First-principles data

r2SCAN+rVV10 run on C2Hf3O (space group C2/m, monoclinic) finished: shear modulus of elasticity = 169 GPa, Young's modulus = 409 GPa